Simulation summary

PBEsol gives PbCu₂SiTe₄ (I222) (in the unit cell of BaCu₂SiTe₄) a strong-absorption onset (α = 10 μm⁻¹) of 1.284 eV, a R(589 nm) of 46.21 %, a refractive index at 589 nm of 4.011, an absorption index k at 589 nm of 2.172, a refractive index at 193 nm of 1.237 and an absorption index k at 193 nm of 1.968.
RPA@r2SCAN gives Ni2In-type calcium hydride (unrelaxed symmetry: Cmcm) a total energy with respect to the P63/mmc structure of 0.00 meV per atom.
r2SCAN predicts that Au₃PdSn₃ (R3̄) has a density of 10.98 g/cc, an average nearest-neighbor distance ⟨d_NN⟩ of 2.729 Å, a unit-cell parameter a of 8.021 Å, a unit-cell parameter c of 17.16 Å and a mean distance between the palladium site and the 9 closest atoms of 2.909 Å.
PBEsol predicts that Fe5Si (Cmmm) has a magnetic moment of 1.5 μ_B/atom.
PET-OMat-S (machine-learned potential) gives BaYFeNiO₅ (P4mm) a lowest Γ-point phonon frequency excluding acoustic modes (imaginary reported as negative) of 94.57 cm⁻¹.
HSE06+D3 gives Sb₂Se₂Te (R3̄m) (uniaxially strained by +2% along [0001], zero transverse strain) a calculated energy gap of 0.9 eV.
HSE06 predicts that VTi₂Si₃C₆ (P3m1) (at 6 GPa) has a calculated energy gap of 0.0 eV.
DD-PBE0 gives cesium hexafluorobromate (R3̄m) (-3% strain applied along the [0001] axis) a calculated smallest valence-to-conduction band gap at the same k-point of 7.761 eV.